Computed values

| compound | symmetry | system | method | remark | interaction energy of the pair (negative for attraction) [eV] |
|---|---|---|---|---|---|
| Zr3Ti5PN7 | P1 | close pair | r²SCAN | doubtful: the reference from which the result counts may be unsound | -0.569 |
| monoclinic Hf₁₀MoGe₅ | #6 | middle pair | OFR2 | doubtful: it includes the strain energy of another functional's geometry | 0.163 |
| triclinic Rh₈PbGe₅Si₂ | #1 | middle pair | r²SCAN | doubtful: the reference from which the result counts may be unsound | 0.166 |
| orthorhombic In₃Ga₂AlGeSb₅ | #42 | middle pair | r²SCAN | doubtful | -0.027 |
| triclinic Ag₃CdBi₈S₁₅ | #1 | close pair | GGA-PBEsol | - | 0.105 |
| monoclinic Sc₇WSi₁₆ | #5 | middle pair | HSE | doubtful: it includes the strain energy of another functional's geometry | 0.178 |
| triclinic Rh₆Bi₃Te₈Se | #1 | far pair | GGA-PBEsol | - | -0.018 |
| monoclinic Hg₇ZnAsTe₇ | #8 | middle pair | GAM | doubtful: it includes the strain energy of another functional's geometry | 0.146 |
| monoclinic Sn₃Bi₁₂S₁₉Cl₂ | #8 | middle pair | DFT-LDA | doubtful: it includes the strain energy of another functional's geometry | 0.643 |
| Mg9Zr3Zn2Cu22 | P31m | far pair | HSE | doubtful: it includes the strain energy of another functional's geometry | -0.019 |
| triclinic Cu₁₀In₅B₅Se₁₈Br₂ | #1 | close pair | r²SCAN | - | -0.623 |
| La6Rh10Pt2Ga3As9 | C2 | middle pair | GGA-PBEsol | doubtful: the cells may differ in a second way, such as a distortion that only some of them made, so their differences needn't come from the stated change | -0.094 |
| monoclinic Mg₆Cd₉Bi₂Se₁₃ | #8 | middle pair | r²SCAN | doubtful: the reference from which the result counts may be unsound | 0.075 |
| Sc7MoN8 | Fmmm | close pair | GGA-PBEsol | doubtful | -0.168 |
| Pt3BSi8P6 | P1 | middle pair | HSE | doubtful: it includes the strain energy of another functional's geometry | 0.140 |
| monoclinic In₄Al₇GeAs₁₀Sb₂ | #6 | close pair | r2SCAN+D3(BJ)-ATM | doubtful: it includes the strain energy of another functional's geometry | -0.127 |